r²SCAN predicts that RbCuCrN2 [P-4m2] has a density of states within about 0.2 eV of the Fermi level of 0.297 states/eV per atom, a spin polarisation near the Fermi level of 100 % and a largest spin moment on one atom of 2.407 μB.

LDA gives AgCrO2 [C2/m] (-1.5% biaxial strain in the (010) plane) a largest spin moment on one atom of 2.808 μB.

GGA-PBEsol gives GeHf2O6 [C222] (at 0.5 GPa) a mean electron mass of 0.62 electron masses.

r²SCAN predicts that WMoN [P2/m] (+3% shear strain between [010] and [100]) has a density of states within about 0.2 eV of the Fermi level of 0.536 states/eV per atom, an energy relative to the unstrained cell of 3.498 meV/atom and a shear stress of 2.974 GPa.